Computed values

| compound | case | functional | remark | result |
|---|---|---|---|---|
| a Si vacancy with added 3 H near the interface of SiO2 on Si0.75Ge0.25(001) strained to Si | 3.5 Å into the Si0.75Ge0.25 from interface 1 | HSE | one site in one model; a nearby site is lower; a lower state of another sort isn't counted; includes a wider rearrangement of the stack; not checked against measurements | passivation reaction energy relative to H<sub>2</sub> molecules, with the Fermi level at Si<sub>0.75</sub>Ge<sub>0.25</sub> midgap (negative if exothermic) -2.19 eV |
| a Si dangling bond (backed by three Si) with added H near the interface of HfSiO4 on Si(001) | 0.6 Å into the Si from interface 2, the lower (001) face of Si against HfSiO4 | HISS | one site in one model; a lower structure may be missing; the same calculation in HSE06 missed its lab check | energy of passivation with H<sub>2</sub> molecules as the source or sink of atoms (E<sub>F</sub> midway between the Si VBM and CBM, negative if exothermic) -1.25 eV |